DFT results

A Nb dopant on a Mg site in magnesium aluminate spinel was studied in DD-RSH-CAM, where its nearest-neighbor Nb-O distance (charge state -3) equals 2.15 angstrom and its Δr(Nb) from the lattice site, q = -3 equals 0.53 angstrom.